Calculated properties

According to PW6B95-D3(BJ)//ωB97X-D3(BJ), the gas-phase abstraction CoH(PF3)4 + H → Co(PF3)4 + H2 (remark: the same calculation in ωB97M-V missed its lab check on activation energies; part of the path wasn't followed, so the barrier may be higher) has an enthalpy of the doublet transition state relative to the separated reactants at 298 K of -81.7 kJ/mol.
At the PW6B95-D3(BJ)//ωB97X-D3(BJ) level, the gas-phase ligand exchange MoF6 + GeH4 → MoHF5 + GeH3F (remark: not checked against measurements) shows a singlet TS enthalpy relative to isolated reactants (T = 298 K) of 102.7 kJ/mol.
At the ωB97M-V//ωB97X-D3(BJ) level, the gas-phase silylation Hf(N(CH3)2)3Cp + SiH4 → Hf(N(CH3)2)2(SiH3)Cp + HN(CH3)2 (remark: not checked against measurements) shows a singlet TS enthalpy relative to isolated reactants (T = 298 K) of 116.0 kJ/mol.
At the r2SCAN-D4//ωB97X-D3(BJ) level, the gas-phase abstraction ScCp2Cl + H → ScCp2 + HCl (remark: the same calculation in ωB97M-V missed its lab check on activation energies; the saddle lies below the separated products) shows an enthalpy of the doublet transition state relative to the separated reactants at 298 K of 27.7 kJ/mol.
According to PW6B95-D3(BJ)//ωB97X-D3(BJ), the bimolecular gas-phase exchange CrO2Cl2 + SiH2I2 → CrO2ClI + SiH2ClI (remark: not checked against measurements) has a singlet TS enthalpy relative to isolated reactants (T = 298 K) of 87.8 kJ/mol.
According to PBE0-D3(BJ)//ωB97X-D3(BJ), the gas-phase protolysis NbH3Cp2 + CH3OH → NbH2(CH3O)Cp2 + H2 (remark: the same calculation in ωB97M-V missed its lab check on activation energies) has a singlet TS enthalpy relative to isolated reactants (T = 298 K) of 147.2 kJ/mol.
At the PBE0-D3(BJ)//ωB97X-D3(BJ) level, the Ta(CH3O)4(HCHO) + NH3 abstraction channel of the gas-phase Ta(CH3O)5 + NH2 reaction (remark: the same calculation in ωB97M-V missed its lab check on activation energies) shows an enthalpy of the doublet transition state relative to the separated reactants at 298 K of -41.0 kJ/mol.
At the ωB97M-V//ωB97X-D3(BJ) level, the gas-phase proton-transfer reaction Sn(CH3O)3(CH3) + CH3OH → Sn(CH3O)4 + CH4 (remark: this method missed its lab check on activation energies) shows a singlet TS enthalpy relative to isolated reactants (T = 298 K) of 121.0 kJ/mol.
At the r2SCAN-D4//ωB97X-D3(BJ) level, the gas-phase protolysis NbH3Cp2 + HCl → NbH2Cp2Cl + H2 (remark: the same calculation in ωB97M-V missed its lab check on activation energies) shows a singlet TS enthalpy relative to isolated reactants (T = 298 K) of 59.2 kJ/mol.
According to ωB97M-V//ωB97X-D3(BJ), the gas-phase protolysis RhClI2 + HI → RhI3 + HCl (remark: this method missed its lab check on activation energies; a ground state's spin is unsure) has a singlet TS enthalpy relative to isolated reactants (T = 298 K) of -32.0 kJ/mol.
At the PW6B95-D3(BJ)//ωB97X-D3(BJ) level, the gas-phase protolysis WO(CH3O)3Cl + CH3OH → WO(CH3O)4 + HCl (remark: the same calculation in ωB97M-V missed its lab check on activation energies; the saddle lies below the separated products) shows a singlet TS enthalpy relative to isolated reactants (T = 298 K) of 0.9 kJ/mol.
At the ωB97M-V//ωB97X-D3(BJ) level, the protolytic cleavage of a ligand from TaI5 by (CH3)3CNH2 yielding Ta((CH3)3CNH)I4 and HI in the gas phase (remark: this method missed its lab check on activation energies) shows a singlet TS enthalpy relative to isolated reactants (T = 298 K) of 34.1 kJ/mol.